compound & space group & system & method & remark & dipolar hyperfine coupling constant of ¹⁸¹Ta (T in A∥ = a$_{iso}$ + 2T) [MHz] \\
\hline
HfZrO4 & Pc & Ta on Hf's site next to interstitial H, polar orthorhombic phase, Hf and Zr in alternate (001) planes, charge -1, spin 1/2, about C1 symmetry, nucleus: Ta with 1 H at 1.82 Å and 7 O at 2.01 to 2.75 Å, part of the defect and with the most spin & HSE06 & transition-metal guests' couplings missed their lab check; the orbital term is left out, and may be large; the isotropic part lacks core polarization; in a test radical the isotropic part was over 25% off the all-electron value & 52.4 \\
zinc-blende Si$_{0.5}$Ge$_{0.5}$ & No. 216 & Ta substituting for Si, an ordered alloy, charge -1, spin 1, about Td symmetry, nucleus: Ta with 4 Ge at 2.52 Å, part of the defect and with the most spin & PBEsol on HSE06 geometries & transition-metal guests' couplings missed their lab check; the orbital term is left out, and may be large; the isotropic part lacks core polarization & 0.00 \\
polar orthorhombic hafnium dioxide & No. 29 & Mg substituting for Hf neighboring Ta substituting for Hf, charge 0, spin 1/2, about C1 symmetry, nucleus: Ta with 7 O at 1.86 to 2.22 Å, part of the defect, 3.49 Å from the atom with the most spin & HSE06 & transition-metal guests' couplings missed their lab check; this charge is never the stable one; the electron may be partly the host's own; the isotropic part lacks core polarization; in a test radical the isotropic part was over 25% off the all-electron value & 0.10 \\
rutile titania & No. 136 & Ta substituting for Ti, charge 0, spin 1/2, about C2v symmetry, nucleus: Ta with 6 O at 1.96 to 1.99 Å, part of the defect, 8.86 Å from the atom with the most spin & DD-PBE0 on HSE06 geometries & transition-metal guests' couplings missed their lab check; the defect's images may have set the spin's place; the isotropic part lacks core polarization & 0.08 \\